Simulation summary

titanium manganese selenide Ti4MnSe8 (space group R-3m, rhombohedral) by GGA-PBEsol → E_form -1.04 eV/atom
Tl2Ag2SeS (space group Ima2, orthorhombic) by GGA-PBEsol → E_form -0.20 eV/atom
PbSi4C (space group P3m1, trigonal) by r²SCAN (remark: doubtful: it includes the strain energy of another functional's geometry) → E_form 0.29 eV/atom
rubidium potassium copper arsenide Rb2KCu3As2 (space group R-3m, rhombohedral) by r²SCAN → E_form -0.36 eV/atom
hafnium titanium iron phosphide HfTiFe3P2 (space group R3m, rhombohedral) by RPA@r2SCAN → E_form -0.57 eV/atom
intermetallic Hf3Cu (space group Pm-3m, cubic) by r²SCAN → E_form 0.13 eV/atom
Mg5Y (space group P4/mmm) by WC → E_form -0.04 eV/atom
intermetallic Ag5Al2 (space group I4/mmm, tetragonal) by r2SCAN+SOC → E_form -0.03 eV/atom
sodium silver zinc fluoride NaAgZn2F6 (space group P4/mmm, tetragonal) by SG4 (remark: doubtful: it includes the strain energy of another functional's geometry) → E_form -1.97 eV/atom
layered perovskite Sr2RuO4 (space group I4/mmm) by MACE-MPA-0 (machine-learned potential) → E_form -2.23 eV/atom
Mo4AuGeC2 (space group P-6m2, hexagonal) by rev-vdW-DF2 → E_form -0.03 eV/atom
lithium bismuth oxide Li3BiO4 (space group I4/mmm, tetragonal) by r²SCAN → E_form -1.71 eV/atom
Li4Ba2SrCaBi4 (space group C2/m) by r²SCAN → E_form -1.01 eV/atom
Ba2SrIn3Si3H3 (space group R3) by MS1 → E_form -0.35 eV/atom
Sb7PS12 (space group Pm, monoclinic) by rev-vdW-DF2 → E_form -0.35 eV/atom
Hg4Zn3Te7 (space group R3m), R3m order with 14% unlike pairs by N12 (remark: doubtful: it includes the strain energy of another functional's geometry) → E_form -0.24 eV/atom
intermetallic FeRh2In (space group P4/mmm, tetragonal) by GGA-PBEsol → E_form -0.18 eV/atom
C8H6Se2 (space group P2_1/c, monoclinic) by HSE06+D3(BJ) → E_form 0.14 eV/atom
Cu3CoPtNi (space group P4mm) by LDA (remark: doubtful: it includes the strain energy of another functional's geometry) → E_form 0.12 eV/atom
intermetallic La2FeIr4Sn3 (space group P-4m2, tetragonal) by HSE → E_form -0.64 eV/atom
BaSr2Cd3O6 (space group C2) by GGA-PBEsol → E_form -1.85 eV/atom
KZn2F5 (space group Immm) by PET-MAD-S 1.6 (machine-learned potential) → E_form -2.68 eV/atom
La2Ag3Sn6 (space group I4mm) by PET-OMat-S (machine-learned potential) → E_form -0.40 eV/atom
Sn5S2Se4Te4 (space group P3m1, trigonal) by r2SCAN+rVV10 → E_form -0.30 eV/atom
BaPdGa6 (space group P4/mmm) by r²SCAN → E_form -0.50 eV/atom
KNaSrCaBr6 (space group R3, rhombohedral) by MACE-MPA-0 (machine-learned potential) → E_form -2.07 eV/atom
Cd5Hg2Se7 (space group R3m) by LDA (remark: doubtful: it includes the strain energy of another functional's geometry) → E_form -0.43 eV/atom
intermetallic MnPdNi6 (space group P-6m2, hexagonal) by PET-OMat-S (machine-learned potential) → E_form -0.02 eV/atom
C5H4P2O3Te2 (space group P-1, triclinic) by LDA → E_form -0.06 eV/atom
HfNbCSi (space group R3m, rhombohedral) by r²SCAN → E_form -0.61 eV/atom
strontium platinum cadmium antimonide Sr2Pt3CdSb4 (space group P-4m2, tetragonal) by GGA-PBEsol → E_form -0.69 eV/atom
Hf2NiRh (space group P4/mmm) by HSE (remark: doubtful: it includes the strain energy of another functional's geometry) → E_form -0.70 eV/atom